Computed values

crystal  space group  case  method  formation energy [eV per atom]  lab value
GaTiSi  No. 63  -  DFT-HSE06  -0.54  -
SnScAgO4  No. 82  -  rVV10  -1.86  -
Nb2CaBaB8  No. 71  -  r2SCAN+SOC  -0.42  -
NiCaSi  No. 129  -  DFT (LDA)  -0.65  -
AlNiPdTi  No. 216  -  MACE-MPA-0 (machine-learned potential)  -0.65  -
L12 Pt3Zr  No. 221  -  WC  -1.05  Pt3Zr (P63/mmc): formation enthalpy = -552 kJ/mol (298 K)
cubic BaF2  No. 225  started as fluorite  DFT (LDA)  -4.14  formation enthalpy = -1209 kJ/mol (298 K)
MgSiAsP  No. 24  -  optB86b-vdW  -0.37  -
Sr2N2Cl  C2/c  -  r2SCAN+D3(BJ)-ATM  -1.44  -
PtZrGe2  No. 129  -  DFT (LDA)  -0.72  -
YCsS2  No. 166  -  vdW-DF2  -2.26  -
Pt3CuMo4  No. 38  -  DFT-PBEsol  -0.21  -